Computed values

According to DFT-HSE06, the MnY2AsO8 (100) surface (space group I-4m2) (10.6 Å slab) has an ionisation energy of 7.67 eV.
According to DFT-r2SCAN, the GaIn2P2As (010) surface (space group Cm) (8.2 Å slab) has an ionisation energy of 5.35 eV.
At the r²SCAN+D3(BJ) level, the (010) surface plane of lithium aluminum gallium oxide (Li3AlGa2O6) (space group Cm) (4.6 Å slab) shows an ionisation energy of 6.47 eV.
At the mBEEF level, the (11-20) surface plane of cesium lead fluoride (Cs2PbF6) (space group P-3m1) (12.8 Å slab) shows an ionisation energy of 8.59 eV.
According to DFT-HSE06, the (010) surface of MgLu2TiO6 (space group P21/c) (5.5 Å film) has an ionisation energy of 6.74 eV.
At the DFT-r2SCAN level, the (11-20) surface plane of mercury zinc selenide (HgZn3Se4) (space group P3m1) (6.1 Å slab) shows an ionisation energy of 6.03 eV.
According to DFT-r2SCAN, the Ag2GeS3 (010) surface (space group Imm2) (11.6 Å slab) has an ionisation energy of 5.35 eV.
According to DFT-r2SCAN, a two-dimensional structure of Ga3In3STe5 (remark: doubtful) has an ionisation energy of 5.42 eV.
At the DFT-HSE06 level, the (010) surface of Pt6Ge3Si (space group Amm2) (3.5 Å film) shows an ionisation energy of 5.12 eV.
According to DFT-r2SCAN, the La3PAs2 (001) surface (space group Immm) (12.9 Å slab) has an ionisation energy of 3.49 eV.
According to r²SCAN+D3(BJ), a two-dimensional structure of HgHI (space group P1) (2-layer stack) has an ionisation energy of 6.40 eV.
According to DFT-PBEsol, the Ag2BaSiS2Te2 (100) surface (space group C2) (17.8 Å slab) (remark: doubtful: the cells may differ in a second way, such as a distortion that only some of them made, so their differences needn't come from the stated change) has an ionisation energy of 5.04 eV.